Computed values

barium iron americium oxide (BaFe$_{2}$AmO$_{5}$) [P4/mmm] / r2SCAN+U / unscreened plasma frequency 1.43 eV / r.m.s. Fermi speed 3.87 ×10⁵ m/s / ρλ 103 ×10⁻¹⁶ Ω m² / lowest free-carrier plasma energy 0.28 eV / largest principal plasma frequency 2.44 eV / resistivity–mean free path product along the best axis 35.2 ×10⁻¹⁶ Ω m²
Y$_{3}$Ga$_{4}$Al$_{4}$ intermetallic [Immm] / DFT (r2SCAN) / unscreened plasma frequency 3.45 eV / r.m.s. Fermi speed 4.82 ×10⁵ m/s / ρλ 21.9 ×10⁻¹⁶ Ω m² / lowest free-carrier plasma energy 3.23 eV / largest principal plasma frequency 3.57 eV / resistivity–mean free path product along the best axis 20.0 ×10⁻¹⁶ Ω m²
Ba$_{6}$AgAu$_{2}$ intermetallic [Pnnm] / DFT (r2SCAN) / unscreened plasma frequency 1.68 eV / r.m.s. Fermi speed 2.92 ×10⁵ m/s / ρλ 54.1 ×10⁻¹⁶ Ω m² / lowest free-carrier plasma energy 1.48 eV / largest principal plasma frequency 1.85 eV / resistivity–mean free path product along the best axis 46.5 ×10⁻¹⁶ Ω m²
chromium palladium antimonide (CrPd$_{6}$Sb) [P4/mmm] / DFT (r2SCAN) / unscreened plasma frequency 3.21 eV / r.m.s. Fermi speed 2.96 ×10⁵ m/s / ρλ 16.2 ×10⁻¹⁶ Ω m² / lowest free-carrier plasma energy 2.98 eV / largest principal plasma frequency 3.63 eV / resistivity–mean free path product along the best axis 12.6 ×10⁻¹⁶ Ω m²